{"compound": "BaSbSe2F", "space_group": "P21/c", "system": "Rb substituting for Ba (RbBa), 1 in 8", "method": "r2SCAN+D4", "substitution energy E_sub [eV]": 4.10}
{"compound": "Ti2TaNbO8", "space_group": "Cm", "system": "Cl substituting for O (ClO) (site 1 of 8), 1 in 32", "method": "HSE06", "remark": "doubtful: the cell isn't fully relaxed", "substitution energy E_sub [eV]": 2.86}